DFT results

Calculations on Mo substituting for one Ti atom at a depth of 3.8 Å in Si/Ti-terminated Ti5Si3(0001) with rev-vdW-DF2 (remark: this method missed its lab check on pure metals) yield a substitution energy (Mo taken from solid Mo, Ti returned to solid Ti) of 0.24 eV.
Calculations on Nb in place of one Co atom 0.1 Å below the Co/Si-terminated CoSi(100) surface with RPBE on rescaled rev-vdW-DF2 geometries (remark: the same calculation in rev-vdW-DF2 missed its lab check on pure metals; the clean slab may be magnetic) yield a substitution energy (Nb taken from solid Nb, Co returned to ferromagnetic solid Co) of 0.96 eV.
With BEEF-vdW on rescaled rev-vdW-DF2 geometries, we obtain for Ru substituting for one Si atom at a depth of 5.0 Å in Ni/Si-terminated NiSi(010) (shortest axis b, longest axis c) (remark: the same calculation in rev-vdW-DF2 missed its lab check on pure metals) a substitution energy (Ru taken from solid Ru, Si returned to solid Si) of 2.51 eV.
Calculations on substitutional Zn on the Cu site in amorphous Cu50Zr50 (average over sites) with PBEsol on r2SCAN geometries (remark: not checked against measurements; a learned potential made the glass) yield a substitution energy (against bulk Zn and bulk Cu) of -0.11 eV.
With RPBE on rescaled rev-vdW-DF2 geometries, we obtain for Zr in place of one Mo atom 0.1 Å below the Mo/Si-terminated tetragonal MoSi2(110) surface (remark: the same calculation in rev-vdW-DF2 missed its lab check on pure metals) a substitution energy (Zr taken from solid Zr, Mo returned to solid Mo) of -0.55 eV and a segregation energy (from the like site 4.6 Å deep, negative if this site is favored) of -1.58 eV.
Calculations on substitutional Pt on the Zr site in amorphous ZrB2 (average over sites) with r2SCAN (remark: not checked against measurements; a learned potential made the glass) yield a substitution energy (against bulk Pt and bulk Zr) of 1.61 eV.
Calculations on substitutional P on the Mo site in amorphous MoN (average over sites) with r2SCAN (remark: not checked against measurements; a learned potential made the glass) yield a substitution energy (against bulk P and bulk Mo) of 1.58 eV.
With r2SCAN+rVV10 on rescaled rev-vdW-DF2 geometries, we obtain for one rhodium atom incorporated substitutionally on the silicon sublattice of TiSi2 (C54 phase) 2.8 Å below the Si/Ti-terminated (131) surface (a < b < c setting) (remark: the same calculation in rev-vdW-DF2 missed its lab check on pure metals) a substitution energy (Rh taken from solid Rh, Si returned to solid Si) of 0.41 eV and a segregation energy (from the like site 4.6 Å deep, negative if this site is favored) of -0.64 eV.